According to DFT-PBE, Zn4TeS3 (P-43m) has an excess enthalpy over a mechanical mixture of F-43m ZnTe and F-43m ZnS of 50.42 meV/atom.